Computed values

Within r2SCAN, an O atom (bonded to 2 In and 1 Ga; 3.97 Å from the defect) at interstitial H (charge +1; as a hydroxyl; nearest metals Zn at 2.4 Å, Zn at 2.5 Å, In at 2.7 Å, Ga at 2.7 Å and Zn at 2.8 Å) in InGaZnO4 (amorphous, quench rate = 3 K/ps) (remark: not checked against measurements; a learned potential made the glass; includes a lasting rearrangement of the glass; without the cell's charged background, about 0.2 eV higher per unit of positive charge; with the core hole its sign may differ) is found to have an initial-state O 1s binding-energy shift (relative to its element's mean in the defect-free film) of -0.26 eV and an initial-state O 1s binding-energy shift (relative to the same atom without the defect) of -0.08 eV.